At the r2SCAN+rVV10 level, the band of the rock of CH3 bonded to O (mixed with the O-C stretch of CH3 bonded to O; 5 modes per cell) at the reacting site after the step O-H* + O-Hf(OMe)3* → (O)2Hf(OMe)2* + MeOH (earlier: Hf(OMe)4 monomer binds at O-H and loses OMe as MeOH) on amorphous SiO2 with 4.1 OH per nm² (1.5 nm² cell) (remark: not checked against measurements; one small patch, and a learned potential made the glass; the product may have lower forms) shows an infrared intensity per cell for polarization perpendicular to the surface of 35 km/mol.